{"compound": "GaO₄Sc₂", "space_group": "R3m", "method": "DFT-r2SCAN", "ρ [g/cm^3]": 3.97, "energy relative to competing phases [meV per atom]": 140, "atomization energy per atom [eV per atom]": 6.30}
{"compound": "CuS₄Sc₂", "space_group": "Fd-3m", "method": "DFT-r2SCAN", "V_avg (vs. Li, lower cutoff 0.05 V) [V]": 0.89, "specific capacity for lithium down to 0.05 V [mAh/g]": 761, "volume expansion on discharge to 0.05 V vs. Li metal [%]": 73}
{"compound": "Ga₂Li₄MgTi", "space_group": "P-4m2", "method": "DFT-PBEsol", "total magnetic moment per atom [μB per atom]": 0.00}
{"compound": "NiHfO3", "space_group": "R3c", "method": "r²SCAN+U", "calculated direct band gap [eV]": 4.09}
{"compound": "Co4AsO7", "space_group": "F-43m", "method": "r²SCAN+U", "largest site-resolved magnetic moment [μ_B]": 2.33, "magnetic polarization J [T]": 0.00, "magnitude of the spin polarization at the Fermi level [%]": 0.00, "energy advantage of parallel spin alignment over the best alternative arrangement [meV per magnetic atom]": -158}
{"compound": "ordered CaMg₀.₅Zn₀.₅AsCl", "space_group": "R3m", "method": "HSE06, with r²SCAN's spin-orbit correction", "calculated bandgap of the PV cell absorber [eV]": 2.09}
{"compound": "RbLiFe2O4", "space_group": "P21/c", "method": "r²SCAN+U", "cell volume per atom [Å3/atom]": 15.6}
{"compound": "C₃PY₅", "space_group": "Pbam", "method": "DFT-r2SCAN", "total magnetic moment per atom [μB per atom]": 0.00}
{"compound": "O₅Y₄", "space_group": "C2/m", "method": "DFT-r2SCAN", "ρ [g/cm^3]": 5.24, "energy relative to competing phases [meV per atom]": 53, "atomization energy per atom [eV per atom]": 6.94, "DOS at EF [per eV per atom]": 0.05}
{"compound": "As₂Cu₂Zn", "space_group": "P1", "method": "r²SCAN+rVV10", "cell volume per atom [Å3/atom]": 18.2}
{"compound": "Fe₆GaMnO₁₈Sc₄", "space_group": "P2₁/c", "method": "r²SCAN+U+rVV10", "K0 [GPa]": 189}
{"compound": "CoP₄Sr₅", "space_group": "Cmc2₁", "method": "DFT-r2SCAN", "formation energy per atom [eV per atom]": -1.08}